Task: estimate the r2SCANh result for HfSnO4 (space group Pnc2).
Answer: magnetization M 0.00 μB/atom

Task: estimate the HSEsol result for CsPbAsO4 (space group Pnma).
Answer: magnetization M 0.00 μB/atom

Q: What does r2SCAN meta-GGA give for barium metasilicate (space group P2_12_12_1, no. 19)?
A: The magnetization M is 0.00 μB/atom.

Task: estimate the r2SCAN+rVV10 result for Cs2CuAsSe4 (space group Fddd).
Answer: magnetization M 0.00 μB/atom

Q: What does r2SCAN meta-GGA give for KLiSi2 (space group I-42d)?
A: The magnetization M is 0.00 μB/atom.

Q: What does r2SCAN meta-GGA give for La2Ni2I (space group R-3m)?
A: The magnetization M is 0.00 μB/atom.

Q: What does r2SCAN+D4 give for SbSe2I7 (space group P2_1/m, no. 11)?
A: The magnetization M is 0.00 μB/atom.

Q: What does r2SCAN+U give for U2TiO6 (space group C2/c, no. 15)?
A: The magnetization M is 0.00 μB/atom.

Q: What does HSEsol give for Sr2ZnO2Br2 (space group P-3m1, no. 164)?
A: The magnetization M is 0.00 μB/atom.

Task: estimate the r2SCAN+rVV10 result for calcium dichloride (space group P-3m1, no. 164).
Answer: magnetization M 0.00 μB/atom

Q: What does r2SCAN meta-GGA give for V3W2Os3 (space group P-4m2, no. 115)?
A: The magnetization M is 0.00 μB/atom.

Q: What does r2SCAN meta-GGA give for Ti3RuH8 (space group Pm-3m)?
A: The magnetization M is 0.00 μB/atom.

Task: estimate the r2SCAN+U result for SrVReO6 (space group P4/nmm, no. 129).
Answer: magnetization M 0.04 μB/atom

Q: What does r2SCAN meta-GGA give for PaIrGe (space group Pnma, no. 62)?
A: The magnetization M is 0.00 μB/atom.

Task: estimate the r2SCAN+rVV10 result for Mg3Mn2Cr2Se7 (space group Immm, no. 71).
Answer: magnetization M 0.00 μB/atom

Q: What does r2SCAN+rVV10 give for CuAuI2 (space group P2_1/m, no. 11)?
A: The magnetization M is 0.00 μB/atom.